First-principles data

ScKF4 [P4/mmm] | WC (remark: doubtful) | hole mass (harmonic mean over directions): 2.200 m_e
TaCo$_{2}$Ni [P4/mmm, no. 123] | MACE-MPA-0 (machine-learned potential) | lowest optical phonon at the zone centre (negative if imaginary): 142.2 cm⁻¹
HfTaTi2N4 [Cmmm] | rSCAN | calculated band gap: 0.00 eV
Ag7Al [Fm-3m] | PET-OMat-S (machine-learned potential) | longitudinal speed of sound in a polycrystal: 3.661 km/s | transverse speed of sound in a polycrystal: 1.646 km/s | elastic Debye temperature: 213.0 K